First-principles data

Crystal, Space group, Method, Ratio of absorption cross-section to particle volume for a small sphere suspended in water at wavelengths of 400 to 700 nm [μm²/μm³], Ratio of absorption cross-section to particle volume for a small sphere suspended in water at wavelengths of 700 to 1350 nm [μm²/μm³]
Mg₁₂PdIn₃, P4/mmm, r²SCAN, 8.8, 1.8
Sr2HfPd3Sb4, P-4m2, r²SCAN, 16, 9.6
CaMg₄Ag₂, P4₂/mnm, r²SCAN, 16, 3.1
Ca₃AgIn₂, Cmmm, r²SCAN, 29, 6.1
CaNiSi2, Cmcm, r²SCAN, 20, 9.2
Mg4RhPt2Au, R-3m, r²SCAN, 21, 4.3
Sr4Ag, Pm-3m, r²SCAN, 70, 7.5
ZrAu₆In, C2/m, r²SCAN, 13, 3.0
MoNi2Pd5, Pbam, r²SCAN, 9.9, 2.1
U₆Ni, I4/mcm, r²SCAN, 8.1, 2.2
AuSn₄As₃, R3m, r2SCAN+rVV10, 12, 6.1
Hf₂Be₂Tl, Cmmm, r²SCAN, 13, 5.7
CaMnB4, Cmmm, r²SCAN, 12, 3.3
Au₂Ga, P2₁/m, r²SCAN, 16, 3.8
Sc4Cu3Ag, P4/mmm, r²SCAN, 27, 9.0
Sc3SiC, Cmcm, r²SCAN, 16, 5.4
HfNi₅P₂, Immm, r²SCAN, 18, 6.1
Bi2Rh2O7, Fd-3m, r²SCAN, 6.1, 13
Sc₃PtN, Pnma, r²SCAN, 15, 9.4
Cs3Pb2Cl9, P-3m1, r2SCAN+rVV10, 5.8, 6.8
PdPt₇Si₂, I4/mmm, r²SCAN, 16, 4.3
Ir₂FeAl, Fm3̄m, r²SCAN, 8.6, 4.4
LaMg6Ag, R-3m, r²SCAN, 15, 3.4
YSc₂Au₂, P4/mbm, r²SCAN, 28, 4.5
ScZrNiCu, F4̄3m, r²SCAN, 19, 9.1
CsCl-type HfRh, -, r²SCAN, 22, 5.7
Zr₅Ni₂Ir, I4/mcm, r²SCAN, 13, 4.1
Mg3PtIn, C2/m, r²SCAN, 14, 4.5
Th₂Zn, I4/mcm, r²SCAN, 9.1, 2.3
Mg₄In₁₅Sn, P4/mmm, r²SCAN, 3.5, 0.80
RhPtZnAl, F4̄3m, r²SCAN, 20, 7.3
V₄CrCo, P4/mmm, r²SCAN, 9.1, 3.8